RPBE gives an isolated Mo adatom on Co(0001) under 3% biaxial tensile strain (remark: functionals disagree on its spin) a distance to the nearest Co atom (at the easiest hop's saddle) of 2.21 Å, a height above the clean surface's outermost atom (at the easiest hop's saddle) of 1.60 Å, a Bader charge (at the easiest hop's saddle) of 0.35 e and a magnitude of its Hirshfeld spin moment (at the easiest hop's saddle) of 1.23 μB.